Calculated properties

* tetragonal P42/nmc phase of Hf0.5Zr0.5O2 with Ge on 6.25% of the cation sublattice and charge-uncompensated vacancies on 3.12% of the O sublattice, stress-free, one quasi-random Hf15Zr15Ge2O62 cell: HSE06 (remark: the same calculation in r2SCAN+rVV10 missed its lab check; the tetragonal cell is distorted, and is tetragonal only on average; the cell is held, and may deform if free) average clamped static dielectric constant 33.9, smallest eigenvalue of the static ε_r tensor at zero strain change 18.9, intermediate principal static dielectric constant at constant strain 31.9, maximum principal value of the clamped static dielectric tensor (constant strain) 50.9
* isolated system of one neutral helium atom and one neutral molybdenum atom, lowest electronic state found: scalar-relativistic r²SCAN HOMO energy at 0.7 Å -4.11 eV, HOMO energy at 0.8 Å -4.13 eV, HOMO energy at 0.9 Å -3.52 eV, HOMO energy at 1 Å -3.32 eV, HOMO energy at 1.1 Å -3.13 eV, HOMO energy at 1.2 Å -2.96 eV
* non-crystalline InGaZnO4, O atom (bonded to 2 In and 2 Ga; 3.56 Å from the defect) at an O vacancy (charge +2; the missing O was bonded to 1 In, 1 Ga and 1 Zn; nearest metals In at 2.1 Å, Zn at 2.2 Å, Ga at 2.4 Å, Zn at 2.9 Å and Zn at 3.0 Å): r²SCAN (remark: not checked against measurements; a learned potential made the glass; without the cell's charged background, about 0.2 eV higher per unit of positive charge; with the core hole its sign may differ) initial-state oxygen 1s core-electron binding energy minus its mean value in the film without defects -0.13 eV, ΔE_B(O 1s, initial state) with respect to the same site in the defect-free cell -0.47 eV
* elementary step *SiH2Cl2 → *SiH2Cl + *Cl on Si-terminated C54-TiSi2(111) in the presence of 3.7 preadsorbed N(CH3)2 per nm², 1.36 nm² cell: optB88-vdW//rev-vdW-DF2 (remark: the same calculation in rev-vdW-DF2 missed its lab check on clean surfaces' barriers; the layer rearranges into a higher form than its reference, and a lower one may exist; it binds differently on the clean surface; the clean surface's value is doubtful) E_TS(covered) − E_TS(clean), both relative to the gas phase 0.83 eV
* the aqueous cleavage of the Ge-H bond of Ge(GeH3)3-H (a cluster model of germanium) by OH⁻, 3 further explicit waters, etchant at 1 mol/L, direct path with no adduct: LC-ωPBE-D3(BJ)/SMD//B3LYP-D4 (remark: this method missed its lab check; the change with temperature is unreliable; rough, as its top isn't a saddle; ωB97M-V's barriers for Ge and SiGe are far above those from measured etch rates) log10 of the per-bond transition state theory rate in s⁻¹ at 80 °C in 1 M etchant -8.7
* bare Cu(111), S atom (bonded to 2 H, and to Cu of the surface) of intact adsorbed H2S, coverage 1.14 per nm²: r²SCAN+rVV10 S–H bond length 1.35 Å, distance from adsorbate S to the bonded surface Cu atom 2.36 Å, height z (z = 0 at the top heavy atom of the adsorbate-free surface) 2.5 Å
* the reaction BHOCH(CH2N(CH3)2)(CH3)* → BOCH(CH2N(CH3)2)(CH3)* + H* on Ni(111): rev-vdW-DF2 transition-state B–H bond length for the bond being broken 1.88 Å, ν‡ (magnitude of the imaginary frequency, fixed slab) 550 1/cm, net Bader charge on the adsorbate in the activated complex 0.06 e, ZPE difference between transition state and initial state -0.07 eV
* intermediate in the gas-phase ligand-exchange reaction BF3 + AlCl3 → BClF2 + AlCl2F, singlet, with both the old and the new bonds: ωB97X-D3(BJ) B–F distance (bond broken in the reaction) 1.50 Å, Mayer bond order (MBO) of the B–F bond cleaved during the reaction 0.68, Al–Cl distance (bond broken in the reaction) 2.21 Å, Mayer bond order (MBO) of the Al–Cl bond cleaved during the reaction 0.79, B-Cl bond distance (bond that forms during the reaction) 2.08 Å, Mayer bond index of the B-Cl bond that the reaction creates 0.63
* Ru (0001), bare, reaction Ru(EtCp)2 → C14H17Ru* + H* (by C-H scission; Ru(EtCp)2 = bis(ethylcyclopentadienyl)ruthenium) at a full inhibitor layer of CF3COOH (bound by CF3COOH → C2O2F3* + ½ H2; 6.3 per nm²), 1.57 nm² cell, gas at 10 Pa: transition-state theory on r²SCAN+rVV10 (remark: not checked against measurements; from a constrained structure, not a true saddle; the final products' energy is unknown; the inhibitors move aside, over an unknown barrier; with estimated vibrations) log10 of the net rate per site in s⁻¹ at 150 °C, ignoring competing reactions -39.3, log10 of the net rate per site in s⁻¹ at 250 °C, ignoring competing reactions -32.1, log10 of the net rate per site in s⁻¹ at 350 °C, ignoring competing reactions -27.1
* one Ti atom on free-standing monolayer 1H-MoS2 with two S vacancies, one in each face and as close as they can be, at 6% biaxial tension: rev-vdW-DF2 on r²SCAN+rVV10 geometries (remark: the same calculation in r2SCAN+rVV10 missed its lab check) maximum binding energy over all sites, relative to the free atom (positive = bound) 5.70 eV, ΔE_min (ref. adatom on pristine sheet) -2.39 eV
* crystal-to-vapor transition 1/2 Nb2Br10 → NbBr5, molecular crystal, space group P-1, 1 formula unit per primitive cell: r²SCAN-D4//rev-vdW-DF2 (remark: the same calculation in rev-vdW-DF2 missed its lab check on differences between like compounds) static sublimation energy without vibrational contributions 82.3 kJ mol⁻¹, latent heat of sublimation at 298 K 77.4 kJ mol⁻¹
* SiO2(101) (α-cristobalite, 4.9 single silanols/nm²), band of the O-H stretch of weakly hydrogen-bonded OH bonded to Si (2 modes per cell) at the reacting site before the step O-H* + HfCl4 → O-HfCl3* + HCl, 1.6 nm² cell: r²SCAN+rVV10 (remark: not checked against measurements) IR intensity per cell with the field normal to the surface 36 km/mol
* amorphous In-Ga-Zn oxide (In:Ga:Zn = 3:1:1), Ga atom (bonded to 5 O; 3.55 Å from the defect) at interstitial H (charge +1; as a hydroxyl; nearest metals In at 2.4 Å, In at 2.5 Å, In at 2.6 Å, Ga at 3.1 Å and In at 3.1 Å): r²SCAN (remark: not checked against measurements; a learned potential made the glass; without the cell's charged background, about 0.2 eV higher per unit of positive charge; with the core hole its sign may differ) initial-state gallium 1s core-electron binding energy minus its mean value in the film without defects 0.11 eV, ΔE_B(Ga 1s, initial state) with respect to the same site in the defect-free cell 0.09 eV
* polar orthorhombic (Pca21) ZrO2 with Sr on 6.25% of the cation sites and compensating vacancies on 3.12% of the O sites, with the dopants filling adjacent cation planes in turn, normal to the polar phase's b axis, stress-free, Zr30Sr2O62 cell, lowest unconstrained path found for polarization reversal in 32 formula units: HSE06 on r²SCAN+rVV10 geometries calculated energy gap (at the transition state) 5.0 eV
* one Na atom on free-standing monolayer 1H-MoSe2 with one Se vacancy in the upper face: rev-vdW-DF2 on r²SCAN+rVV10 geometries (remark: the same calculation in r2SCAN+rVV10 missed its lab check) maximum binding energy over all sites, relative to the free atom (positive = bound) 2.01 eV, E_TS − E_free atom for penetration through the sheet 3.58 eV, ΔE_min (ref. adatom on pristine sheet) -1.14 eV, relative energy of the pass-through transition state (zero: adatom on pristine sheet) 4.45 eV
* the gas-phase reaction Ti(C5Me5)F3 → Ti(C5Me5)F2 + F: a collision-limit estimate on PBE0-D3(BJ) (remark: not checked against measurements) log10 of the upper-bound first-order rate constant (s⁻¹) in the high-pressure limit at 200 °C -40.2, log10 of the upper-bound first-order rate constant (s⁻¹) in the high-pressure limit at 300 °C -30.1, log10 of the upper-bound first-order rate constant (s⁻¹) in the high-pressure limit at 400 °C -23.1
* a (100) superlattice of rutile TiO2 and HfO2, 2 and 2 cation planes in turn, stress-free, space group Pc, the ideal rutile cell's axes: LDA (remark: the same calculation in r2SCAN+rVV10 missed its lab check; the cell is polar, so this may be a frozen ferroelectric's response; undoped rutile TiO2 comes out much too soft) soft TO mode frequency for E ∥ a 186 1/cm, soft-mode frequency along the b axis 183 1/cm, wavenumber of the soft transverse optical phonon polarised along c 164 1/cm, relative contribution of the soft mode to the lattice dielectric constant along a 0.46, fractional soft-mode contribution to ε_ion along b 0.45, soft-mode dielectric strength normalised to the sum over all polar phonons (E ∥ c) 0.10
* cubic O3SrTi (100) surface (No. 221), cubic perovskite structure, 15.6 Å slab, relaxed in the 1×1 cell, cut between atomic planes 1.95 Å apart, with Sr and O outermost on one side and Ti and O on the other, on the side cut with Sr and O outermost, for the Sr atom 0.20 Å below the outermost atom: r²SCAN (remark: in r2SCAN the structure is unstable, or nearly so, even before it's strained; may depend on the slab's thickness) atomic displacement along the outward surface normal from the bulk-truncated position -0.20 Å, in-plane shift Δr_∥ from the bulk lattice site 0.00 Å, q_Bader 1.61 e, shortest strontium-oxygen distance 2.622 Å
* HfO2/SiO2 bilayer on Si(110), Si dangling bond (backed by three Si, a centre of the Pb family) near the interface, 0.7 Å into the Si from interface 1, the upper (110) face of Si against SiO2, total charge 0, reaction: Si• + H2 → Si-H + H: r²SCAN (remark: one path at one site in one model; a doubtful saddle; no saddle lies above both ends; the same calculation in HSE06 missed its lab check) energy barrier from the initial state to the transition state 1.04 eV
* amorphous In-Ga-Zn oxide (In:Ga:Zn = 1:2:1), O atom (bonded to 1 In and 3 Ga at 1.84 to 2.52 Å), defect-free, quenched sample 2: HSE06 on r²SCAN geometries (remark: such values missed their lab check; a learned potential made the glass) ¹⁷O quadrupole coupling C_Q (eQV_zz/h) 4.14 MHz
* Y-substituted, oxygen-deficient TiO2 (α-PbO2 type, 2 Ti replaced and 1 O removed per 12 f.u.), lowest arrangement found, stress-free: PBEsol (remark: the same calculation in r2SCAN+rVV10 missed its lab check; the rutile cell can't hold a distortion that may lower it; the α-PbO2-type cell is partly reconstructed; these methods wrongly put other TiO2 phases below rutile; the α-PbO2-type cell's phonons weren't tested) energy relative to rutile -69.0 meV per formula unit
* bare NiSi(010), in the setting Pnma, whose b is the shortest axis, intact adsorbed benzotriazole, coverage 0.89 per nm²: r²SCAN on r²SCAN+rVV10 geometries (remark: the thin slab distorts; the surface is metastable, as it has a lower form) post-adsorption work function φ 4.07 eV
* hexagonal Os (No. 194), Os vacancy hopping, self-diffusion: PBEsol on r²SCAN geometries (remark: not checked against measurements) activation energy for migration within the (001) plane 3.26 eV, upper bound on the migration barrier for three-dimensional diffusion 3.43 eV
* monoclinic (P21/c) HfO2 with Sm on 12.5% of the cation sites and compensating vacancies on 3.12% of the O sites, stress-free, one quasi-random Hf28Sm4O62 cell: HSE06 (remark: not checked against measurements) smallest of the three pseudocubic lattice parameters 5.186 Å, intermediate pseudocubic lattice parameter 5.217 Å, largest of the three pseudocubic cell lengths 5.341 Å